{"compound": "amorphous InGaZnO4 quenched at 270 K/ps", "system": "O atom (bonded to 2 In and 2 Zn; 3.20 Å from the defect) at an O vacancy (charge +2; the missing O was bonded to 1 In and 2 Ga; nearest metals Ga at 2.1 Å, In at 2.2 Å, Ga at 2.4 Å, Zn at 3.0 Å and Ga at 3.0 Å)", "method": "DFT-r2SCAN", "remark": "not checked against measurements; a learned potential made the glass; includes a lasting rearrangement of the glass; without the cell's charged background, about 0.2 eV higher per unit of positive charge; with the core hole its sign may differ", "initial-state ΔBE(O 1s) vs. the O mean in the defect-free film [eV]": -0.05, "ΔEB(O 1s, initial state) with respect to the same site in the defect-free cell [eV]": -0.09}